Computed values

With r2SCAN+rVV10, we obtain for GaSn<sub>5</sub>Te<sub>6</sub> (C2/m) a plasma frequency of 3.76 eV, a Fermi velocity v<sub>F</sub> (rms) of 7.44 ×10⁵ m/s, a figure of merit ρ<sub>0λ</sub> of 27.5 ×10⁻¹⁶ Ω m², a smallest intraband plasma frequency of 3.56 eV, a maximum plasma frequency of 3.94 eV and a ρλ product along the best axis of 26.0 ×10⁻¹⁶ Ω m². Calculations on Ca4Au5Sn3 (Cm) with r2SCAN yield a plasma frequency of 2.81 eV, a Fermi velocity v<sub>F</sub> (rms) of 4.31 ×10⁵ m/s, a figure of merit ρ<sub>0λ</sub> of 34.1 ×10⁻¹⁶ Ω m², a smallest intraband plasma frequency of 1.59 eV, a maximum plasma frequency of 3.84 eV and a ρλ product along the best axis of 18.0 ×10⁻¹⁶ Ω m². With r2SCAN, we obtain for ScMgZn4 (F-43m) a plasma frequency of 5.38 eV, a Fermi velocity v<sub>F</sub> (rms) of 7.24 ×10⁵ m/s and a figure of merit ρ<sub>0λ</sub> of 12.8 ×10⁻¹⁶ Ω m². With r2SCAN, we obtain for Mg4Au3Bi (R-3m) a plasma frequency of 6.13 eV, a Fermi velocity v<sub>F</sub> (rms) of 10.4 ×10⁵ m/s, a figure of merit ρ<sub>0λ</sub> of 14.1 ×10⁻¹⁶ Ω m², a smallest intraband plasma frequency of 6.09 eV, a maximum plasma frequency of 6.22 eV and a ρλ product along the best axis of 13.5 ×10⁻¹⁶ Ω m². With r2SCAN, we obtain for MnFePt<sub>2</sub> (P4/mmm) a plasma frequency of 3.94 eV, a Fermi velocity v<sub>F</sub> (rms) of 4.77 ×10⁵ m/s, a figure of merit ρ<sub>0λ</sub> of 17.2 ×10⁻¹⁶ Ω m², a smallest intraband plasma frequency of 3.89 eV, a maximum plasma frequency of 3.97 eV and a ρλ product along the best axis of 16.5 ×10⁻¹⁶ Ω m². Calculations on Ba<sub>2</sub>PtSb<sub>3</sub> (Fmmm) with r2SCAN+rVV10 yield a plasma frequency of 2.65 eV, a Fermi velocity v<sub>F</sub> (rms) of 4.41 ×10⁵ m/s, a figure of merit ρ<sub>0λ</sub> of 35.1 ×10⁻¹⁶ Ω m², a smallest intraband plasma frequency of 1.19 eV, a maximum plasma frequency of 3.86 eV and a ρλ product along the best axis of 19.4 ×10⁻¹⁶ Ω m². Calculations on AcRh<sub>2</sub>Si (Cmcm) with r2SCAN yield a plasma frequency of 3.23 eV, a Fermi velocity v<sub>F</sub> (rms) of 4.30 ×10⁵ m/s, a figure of merit ρ<sub>0λ</sub> of 21.2 ×10⁻¹⁶ Ω m², a smallest intraband plasma frequency of 2.48 eV, a maximum plasma frequency of 3.73 eV and a ρλ product along the best axis of 16.6 ×10⁻¹⁶ Ω m². Calculations on Mg<sub>2</sub>RhGe<sub>2</sub> (C2/m) with r2SCAN yield a plasma frequency of 4.60 eV, a Fermi velocity v<sub>F</sub> (rms) of 7.39 ×10⁵ m/s, a figure of merit ρ<sub>0λ</sub> of 18.1 ×10⁻¹⁶ Ω m², a smallest intraband plasma frequency of 3.41 eV, a maximum plasma frequency of 5.79 eV and a ρλ product along the best axis of 11.9 ×10⁻¹⁶ Ω m². With r2SCAN, we obtain for TaPd2Pt4 (C2/m) a plasma frequency of 3.52 eV, a Fermi velocity v<sub>F</sub> (rms) of 3.15 ×10⁵ m/s, a figure of merit ρ<sub>0λ</sub> of 14.1 ×10⁻¹⁶ Ω m², a smallest intraband plasma frequency of 2.76 eV, a maximum plasma frequency of 3.90 eV and a ρλ product along the best axis of 11.4 ×10⁻¹⁶ Ω m². Calculations on Sc<sub>5</sub>CS<sub>4</sub> (I4/mmm) with r2SCAN yield a plasma frequency of 4.45 eV, a Fermi velocity v<sub>F</sub> (rms) of 5.88 ×10⁵ m/s, a figure of merit ρ<sub>0λ</sub> of 15.2 ×10⁻¹⁶ Ω m², a smallest intraband plasma frequency of 2.89 eV, a maximum plasma frequency of 5.05 eV and a ρλ product along the best axis of 12.1 ×10⁻¹⁶ Ω m². With r2SCAN, we obtain for SrZn<sub>2</sub>In<sub>3</sub> (C2/m) a plasma frequency of 4.30 eV, a Fermi velocity v<sub>F</sub> (rms) of 7.31 ×10⁵ m/s, a figure of merit ρ<sub>0λ</sub> of 21.4 ×10⁻¹⁶ Ω m², a smallest intraband plasma frequency of 2.37 eV, a maximum plasma frequency of 5.00 eV and a ρλ product along the best axis of 16.4 ×10⁻¹⁶ Ω m². With r2SCAN, we obtain for Mg<sub>2</sub>In<sub>4</sub>Ga (P1) a plasma frequency of 6.18 eV, a Fermi velocity v<sub>F</sub> (rms) of 9.45 ×10⁵ m/s, a figure of merit ρ<sub>0λ</sub> of 12.9 ×10⁻¹⁶ Ω m², a smallest intraband plasma frequency of 5.75 eV, a maximum plasma frequency of 6.45 eV and a ρλ product along the best axis of 12.2 ×10⁻¹⁶ Ω m². With r2SCAN, we obtain for ErFe4Al8 (No. 139) a plasma frequency of 3.97 eV, a Fermi velocity v<sub>F</sub> (rms) of 4.38 ×10⁵ m/s, a figure of merit ρ<sub>0λ</sub> of 15.4 ×10⁻¹⁶ Ω m², a smallest intraband plasma frequency of 3.02 eV, a maximum plasma frequency of 4.37 eV and a ρλ product along the best axis of 12.8 ×10⁻¹⁶ Ω m². Calculations on Pt<sub>7</sub>Cu<sub>3</sub> (C2/m) with r2SCAN yield a plasma frequency of 4.57 eV, a Fermi velocity v<sub>F</sub> (rms) of 4.06 ×10⁵ m/s, a figure of merit ρ<sub>0λ</sub> of 10.9 ×10⁻¹⁶ Ω m², a smallest intraband plasma frequency of 3.57 eV, a maximum plasma frequency of 5.23 eV and a ρλ product along the best axis of 8.89 ×10⁻¹⁶ Ω m². With r2SCAN, we obtain for Sc4SnGeN (Cmcm) a plasma frequency of 1.95 eV, a Fermi velocity v<sub>F</sub> (rms) of 2.00 ×10⁵ m/s, a figure of merit ρ<sub>0λ</sub> of 28.4 ×10⁻¹⁶ Ω m², a smallest intraband plasma frequency of 1.85 eV, a maximum plasma frequency of 2.02 eV and a ρλ product along the best axis of 26.7 ×10⁻¹⁶ Ω m². With r2SCAN, we obtain for Y<sub>2</sub>Ni<sub>5</sub>Cu<sub>5</sub> (Pmmm) a plasma frequency of 3.97 eV, a Fermi velocity v<sub>F</sub> (rms) of 4.79 ×10⁵ m/s, a figure of merit ρ<sub>0λ</sub> of 15.8 ×10⁻¹⁶ Ω m², a smallest intraband plasma frequency of 3.83 eV, a maximum plasma frequency of 4.08 eV and a ρλ product along the best axis of 15.3 ×10⁻¹⁶ Ω m². Calculations on MgNiZn (Imma) with r2SCAN yield a plasma frequency of 5.35 eV, a Fermi velocity v<sub>F</sub> (rms) of 6.33 ×10⁵ m/s, a figure of merit ρ<sub>0λ</sub> of 11.6 ×10⁻¹⁶ Ω m², a smallest intraband plasma frequency of 3.83 eV, a maximum plasma frequency of 6.39 eV and a ρλ product along the best axis of 8.29 ×10⁻¹⁶ Ω m². Calculations on Cu<sub>3</sub>Zn<sub>4</sub> (P6<sub>3</sub>/m) with r2SCAN yield a plasma frequency of 8.18 eV, a Fermi velocity v<sub>F</sub> (rms) of 11.1 ×10⁵ m/s, a figure of merit ρ<sub>0λ</sub> of 8.53 ×10⁻¹⁶ Ω m², a smallest intraband plasma frequency of 7.65 eV, a maximum plasma frequency of 9.14 eV and a ρλ product along the best axis of 7.27 ×10⁻¹⁶ Ω m². Calculations on TaAgZn<sub>2</sub> (P4/mmm) with r2SCAN yield a plasma frequency of 5.46 eV, a Fermi velocity v<sub>F</sub> (rms) of 7.32 ×10⁵ m/s, a figure of merit ρ<sub>0λ</sub> of 12.9 ×10⁻¹⁶ Ω m², a smallest intraband plasma frequency of 4.25 eV, a maximum plasma frequency of 5.97 eV and a ρλ product along the best axis of 10.8 ×10⁻¹⁶ Ω m². Calculations on Sr<sub>3</sub>Rh<sub>2</sub>Sn<sub>4</sub> (C2/m) with r2SCAN yield a plasma frequency of 2.80 eV, a Fermi velocity v<sub>F</sub> (rms) of 3.79 ×10⁵ m/s, a figure of merit ρ<sub>0λ</sub> of 26.0 ×10⁻¹⁶ Ω m², a smallest intraband plasma frequency of 2.10 eV, a maximum plasma frequency of 3.34 eV and a ρλ product along the best axis of 21.1 ×10⁻¹⁶ Ω m². Calculations on Hf<sub>2</sub>TiNi<sub>3</sub>PdAs<sub>4</sub> (Pm) with r2SCAN yield a plasma frequency of 1.00 eV, a Fermi velocity v<sub>F</sub> (rms) of 1.94 ×10⁵ m/s, a figure of merit ρ<sub>0λ</sub> of 105 ×10⁻¹⁶ Ω m², a smallest intraband plasma frequency of 0.79 eV, a maximum plasma frequency of 1.11 eV and a ρλ product along the best axis of 79.7 ×10⁻¹⁶ Ω m². Calculations on LaCu<sub>2</sub>Ga<sub>2</sub> (I4/mmm) with r2SCAN yield a plasma frequency of 5.33 eV, a Fermi velocity v<sub>F</sub> (rms) of 6.03 ×10⁵ m/s, a figure of merit ρ<sub>0λ</sub> of 11.4 ×10⁻¹⁶ Ω m², a smallest intraband plasma frequency of 5.12 eV, a maximum plasma frequency of 5.73 eV and a ρλ product along the best axis of 10.4 ×10⁻¹⁶ Ω m². With r2SCAN, we obtain for BaPtGa<sub>3</sub> (I4mm) a plasma frequency of 5.11 eV, a Fermi velocity v<sub>F</sub> (rms) of 6.86 ×10⁵ m/s, a figure of merit ρ<sub>0λ</sub> of 13.6 ×10⁻¹⁶ Ω m², a smallest intraband plasma frequency of 4.08 eV, a maximum plasma frequency of 5.56 eV and a ρλ product along the best axis of 11.4 ×10⁻¹⁶ Ω m². Calculations on Zr6CoIn2 (P-62m) with r2SCAN yield a plasma frequency of 3.31 eV, a Fermi velocity v<sub>F</sub> (rms) of 3.30 ×10⁵ m/s, a figure of merit ρ<sub>0λ</sub> of 16.5 ×10⁻¹⁶ Ω m², a smallest intraband plasma frequency of 1.76 eV, a maximum plasma frequency of 5.17 eV and a ρλ product along the best axis of 7.56 ×10⁻¹⁶ Ω m². With r2SCAN, we obtain for TiIrIn (C2/m) a plasma frequency of 4.33 eV, a Fermi velocity v<sub>F</sub> (rms) of 4.81 ×10⁵ m/s, a figure of merit ρ<sub>0λ</sub> of 14.0 ×10⁻¹⁶ Ω m², a smallest intraband plasma frequency of 3.85 eV, a maximum plasma frequency of 5.00 eV and a ρλ product along the best axis of 10.9 ×10⁻¹⁶ Ω m². Calculations on Li<sub>5</sub>Pd<sub>6</sub>Sn (Cmmm) with r2SCAN yield a plasma frequency of 5.08 eV, a Fermi velocity v<sub>F</sub> (rms) of 7.92 ×10⁵ m/s, a figure of merit ρ<sub>0λ</sub> of 16.2 ×10⁻¹⁶ Ω m², a smallest intraband plasma frequency of 4.67 eV, a maximum plasma frequency of 5.51 eV and a ρλ product along the best axis of 14.3 ×10⁻¹⁶ Ω m². Calculations on Y<sub>2</sub>Al<sub>2</sub>Ge<sub>3</sub> (C2/m) with r2SCAN yield a plasma frequency of 2.61 eV, a Fermi velocity v<sub>F</sub> (rms) of 3.12 ×10⁵ m/s, a figure of merit ρ<sub>0λ</sub> of 26.1 ×10⁻¹⁶ Ω m², a smallest intraband plasma frequency of 1.94 eV, a maximum plasma frequency of 3.14 eV and a ρλ product along the best axis of 19.4 ×10⁻¹⁶ Ω m². Calculations on PtTe (P42/mmc) with r2SCAN+rVV10 yield a plasma frequency of 0.97 eV, a Fermi velocity v<sub>F</sub> (rms) of 3.07 ×10⁵ m/s, a figure of merit ρ<sub>0λ</sub> of 172 ×10⁻¹⁶ Ω m², a smallest intraband plasma frequency of 0.80 eV, a maximum plasma frequency of 1.23 eV and a ρλ product along the best axis of 107 ×10⁻¹⁶ Ω m². With r2SCAN, we obtain for LiMg<sub>3</sub>Zn (Cmcm) a plasma frequency of 5.85 eV, a Fermi velocity v<sub>F</sub> (rms) of 10.2 ×10⁵ m/s, a figure of merit ρ<sub>0λ</sub> of 15.4 ×10⁻¹⁶ Ω m², a smallest intraband plasma frequency of 5.48 eV, a maximum plasma frequency of 6.04 eV and a ρλ product along the best axis of 14.5 ×10⁻¹⁶ Ω m². With r2SCAN, we obtain for InGa<sub>6</sub>Sn (Amm2) a plasma frequency of 8.60 eV, a Fermi velocity v<sub>F</sub> (rms) of 12.4 ×10⁵ m/s, a figure of merit ρ<sub>0λ</sub> of 8.67 ×10⁻¹⁶ Ω m², a smallest intraband plasma frequency of 8.40 eV, a maximum plasma frequency of 8.97 eV and a ρλ product along the best axis of 8.21 ×10⁻¹⁶ Ω m². With r2SCAN, we obtain for Co<sub>3</sub>PdSb<sub>12</sub> (R-3) a plasma frequency of 1.75 eV, a Fermi velocity v<sub>F</sub> (rms) of 3.23 ×10⁵ m/s, a figure of merit ρ<sub>0λ</sub> of 55.9 ×10⁻¹⁶ Ω m², a smallest intraband plasma frequency of 1.70 eV, a maximum plasma frequency of 1.78 eV and a ρλ product along the best axis of 54.0 ×10⁻¹⁶ Ω m². With r2SCAN, we obtain for Sc<sub>3</sub>MnGa<sub>5</sub> (Amm2) a plasma frequency of 1.66 eV, a Fermi velocity v<sub>F</sub> (rms) of 1.78 ×10⁵ m/s, a figure of merit ρ<sub>0λ</sub> of 35.7 ×10⁻¹⁶ Ω m², a smallest intraband plasma frequency of 1.43 eV, a maximum plasma frequency of 1.84 eV and a ρλ product along the best axis of 31.0 ×10⁻¹⁶ Ω m².